{"compound": "amorphous TiO2 with 4.1 OH per nm²", "system": "reaction MoO2Br2 → MoO2Br* + Br*, 1.46 nm² cell", "method": "r2SCAN+rVV10", "remark": "one patch of a glass that a learned potential made; the saddle may be that of another motion", "Bader charge of the reacting O atom at the transition state [e]": -1.18, "Bader charge of the reacting Ti atom at the transition state [e]": 2.30, "Bader charge of the reacting Mo atom at the transition state [e]": 2.54, "Bader charge of the reacting Br atom at the transition state [e]": -0.60}
{"compound": "amorphous SiO2 with 4.1 OH per 100 Å² of surface", "system": "reaction O-H* + HfCp2Cl2 → O-Hf(C5H5)2Cl* + HCl (HfCp2Cl2 = dichlorobis(cyclopentadienyl)hafnium) at a full inhibitor layer of (dimethylamino)trimethylsilane (bound by SiMe3(NMe2) + H* → SiC3H9* + C2H7N; 2.8 per nm²), less one molecule per cell,, 1.45 nm² cell", "method": "r2SCAN+rVV10", "remark": "one patch of a glass that a learned potential made; the slab has a lower form", "Bader charge of the reacting O atom at the transition state [e]": -1.49, "Bader charge of the reacting H atom at the transition state [e]": 0.51, "Bader charge of the reacting Hf atom at the transition state [e]": 2.31, "Bader charge of the reacting Cl atom at the transition state [e]": -0.62}
{"compound": "amorphous HfO2 with 6.7 OH per 100 Å² of surface", "system": "reaction O-[C3H9Si]* + HfI4 → O-HfI3* + [C3H9Si]I at a full inhibitor layer of (dimethylamino)trimethylsilane (bound by SiMe3(NMe2) + H* → SiC3H9* + C2H7N; 2.5 per nm²), less one molecule per cell,, 1.19 nm² cell", "method": "r2SCAN+rVV10", "remark": "one patch of a glass that a learned potential made", "Bader charge of the reacting O atom at the transition state [e]": -1.30, "Bader charge of the reacting Si atom at the transition state [e]": 2.71, "Bader charge of the reacting Hf atom at the transition state [e]": 2.32, "Bader charge of the reacting I atom at the transition state [e]": -0.51}
{"compound": "amorphous Al2O3 with 7.2 OH per 100 Å² of surface", "system": "reaction [C2H3O2]* + Mo(CO)6 → [C2H3O2]Mo(CO)5* + CO at a full inhibitor layer of acetic acid (bound by AcOH + OH* → C2H3O2* + H2O; 5.4 per nm²), less one molecule per cell,, 1.11 nm² cell", "method": "r2SCAN+rVV10", "remark": "one patch of a glass that a learned potential made; the reference layer relaxed to a lower form; the slab has a lower form", "Bader charge of the reacting O atom at the transition state [e]": -1.26, "Bader charge of the reacting Mo atom at the transition state [e]": 1.51, "Bader charge of the reacting C atom at the transition state [e]": 1.12}